Calculated properties

the reaction N2O* → NO* + N* on Mo(110) precovered with 2.9 (CH3)3CN per nm², 1.75 nm² cell by harmonic transition-state theory on r2SCAN+rVV10//rev-vdW-DF2 (remark: the same calculation in rev-vdW-DF2 missed its lab check on clean surfaces' barriers; an adsorbed state may be short-lived; it may split as it lands) → log10 of the forward rate constant in s⁻¹ at 200 °C 12.7, log10 of the forward rate constant in s⁻¹ at 300 °C 12.8, log10 of the forward rate constant in s⁻¹ at 400 °C 12.8
the reaction SiH* → H* + Si* on Si-terminated Mo3Si(110) precovered with 14.8 Si per nm², 1.35 nm² cell by RPBE//rev-vdW-DF2 (remark: an adsorbed state may be short-lived; the layer has a lower arrangement that the search missed) → activation energy from the adsorbed reactant 0.71 eV
monoclinic HfO2 [P21/c], Si on Hf's site next to W on Hf's site, charge +1, C1 symmetry, local vibrational mode: the 2nd highest of 2, mainly a stretch of O-Si by RPBE at r2SCAN's lattice (remark: its lab check passed, but had no case like this) → harmonic frequency ω 848 cm^-1
protolytic elimination of HI from HfFI3 + HF to form HfF2I2 in the gas phase by CCSD(T)//ωB97X-D3(BJ) (remark: the same calculation in ωB97M-V missed its lab check on activation energies; its basis overbinds saddles with such heavy atoms, so the barrier is probably too low) → H(TS) − H(separated reactants) at 298 K on the singlet (S = 0) surface 4.2 kJ mol⁻¹
CH3(a) → CH2(a) + H(a) on the Si-terminated (110) face of Mo5Si3 by rev-vdW-DF2 (remark: this method missed its lab check; the barrier may be too low, as DFT didn't follow the whole path) → activation energy from the adsorbed reactant 0.89 eV
cubic HfN [Fm-3m], vacancy-mediated Ca diffusion, occupying the Hf lattice site, associated with a missing Hf atom by optB86b-vdW on r2SCAN geometries (remark: the same calculation in r2SCAN missed its lab check) → Q at fixed vacancy concentration 4.76 eV
amorphous Al2O3 on amorphous SiO2, Si atom (bonded to 1 H at 1.48 Å and 3 O at 1.58 to 1.66 Å; bonded to the added H; 0.2 Å into the amorphous Al2O3 from the interface) at an O vacancy with added 2 H (charge 0; 0.8 Å into the amorphous Al2O3 from the interface) in a stack by PBEsol ΔSCF on HSE06 geometries (remark: atoms' shifts narrowly missed their lab check; one small model of the interface; the frozen core made Si's shifts 12% too large in test molecules; includes this model's interface dipole) → Si 2p core-electron binding energy shift (ΔCEBE), zeroed at the interior average of the amorphous SiO2 film without the defect -0.63 eV, initial-state term of the Si 2p XPS chemical shift, measured from the mean peak position within the amorphous SiO2 layer of the model without the defect -0.25 eV, Si 2p CLS, screening part (ref. mean line inside defect-free a-SiO2) -0.38 eV
bare GaN (10-10) substrate, O atom (bonded to C, and to Ga of the surface; one of 2 alike) of intact adsorbed CO2, at a coverage of 1.01/nm² by PBEsol ΔSCF on r2SCAN+rVV10 geometries (remark: not checked against measurements) → O 1s binding energy shift relative to O bonded to C in gas-phase CO2 -4.81 eV
MgSiO3 in non-crystalline form, reaction Si-O + HBr → Si-Br + H-O of one molecule with one Si-O bond, one reaction site chosen for a low transition state: 1.64 Å bond, attacked Si 4-fold coordinated by O, leaving O linked to 1 Si and 2 Mg, making angles of 116° and 134° with the bond by PBE0-D3(BJ) on r2SCAN+rVV10 geometries (remark: not checked against measurements; a learned potential made the glass; other bonds change too; the search is unsure in glasses with a metal) → initial-state energy (molecule next to the bond) referenced to the free gas and the bare glass 0.90 eV
α-Al2O3 [R-3c], Cl on O's site next to Y on Al's site, charge +1, atom: Y with 9 O at 2.02 to 3.00 Å and 1 Cl at 2.54 Å, part of the defect by HSE06 ΔSCF on r2SCAN geometries (remark: such values missed their lab check, which had only other elements) → Y 3d core-level binding energy shift relative to substitutional Y on the Al site in charge state 0 0.65 eV
aqueous equilibrium [MoO3(OH)]⁻ + C7H6O3 ⇌ [MoO2(C7H4O3)(OH)(H2O)]⁻, ligand, in any protonation state: salicylate by ωB97M-V/SMD//B3LYP-D4 with 12 explicit outer waters (remark: not checked against measurements, and ωB97M-V/SMD's mean absolute error on binding constants is 2.5 log units) → log K at 25 °C 0.4, ΔG° of reaction at 25 °C -2.4 kJ mol⁻¹
atomic Cl adsorbed on Co/Si-terminated CoSi(100) precovered with 3.2 Me-amd per nm², 1.56 nm² cell, Me-amd: N,N'-dimethylacetamidinate by optB88-vdW//rev-vdW-DF2 (remark: the same calculation in rev-vdW-DF2 missed its lab check on clean surfaces; the layer rearranges into a lower form than its reference) → chemisorption or physisorption energy (negative if bound) -3.66 eV